* hexagonal ScSn3 intermetallic (P6_3/mmc): r²SCAN a 6.302 Å, lattice constant c 5.732 Å, crystallographic density Dx 6.757 g/cm^3, ⟨dNN⟩ 3.118 Å, shortest nearest-neighbor distance 3.107 Å
* monoclinic Si3C2Ge (C2), As at the Ge position, x_As = 16.7%: GGA-PBEsol a 10.41 Å, lattice constant b 4.682 Å, lattice constant c 6.830 Å, avg. dopant–NN distance (4 neighbors) 2.349 Å, volume change per atom -0.321 %
* Hf5Si3N (P63/mcm): GGA-PBE a 7.823 Å, lattice constant c 5.549 Å
* InGaP2 (P3m1): r²SCAN a 4.002 Å, lattice constant c 6.624 Å, crystallographic density Dx 4.455 g/cm^3, ⟨dNN⟩ 2.413 Å, shortest nearest-neighbor distance 2.362 Å